Simulation summary

## W2Mo in Fmmm, (001) surface, slab: large
RPBE results
F adsorption energy (RPBE): -1.08 eV

## MgAl₂Si₂ in P3̄m1, trigonal, (0001) face, slab: large
RPBE results
F adsorption energy (RPBE): -2.10 eV

## Ti₂SiN in P6₃/mmc, hexagonal, (101̄0) face, slab: large
RPBE results
F adsorption energy (RPBE): -1.661 eV